Computed values

Crystal  Space group  Theory  Remark  Energy of mixing from CaWO4 and ZnWO4 in the I41/a structure [meV/atom]
CaZnW2O8  I-4  r²SCAN-L  doubtful: the cell and its end members may not have kept one structure  29.26